Calculations on AgF6FeK2 [I4/mmm] with r2SCAN meta-GGA yield a largest local magnetic moment (spin contribution) of 4.250 Bohr magnetons.
With r2SCAN meta-GGA, we obtain for CrMn5O8 [P1] a largest local magnetic moment (spin contribution) of 4.430 Bohr magnetons.